r2SCAN gives rhombohedral Ba3 Cu2 Pt7 (space group R-3m, No. 166) a mean atoms-in-molecules (AIM) charge on Ba of 1.28 e, a mean atoms-in-molecules (AIM) charge on Pt of -0.61 e and a mean atoms-in-molecules (AIM) charge on Cu of 0.23 e.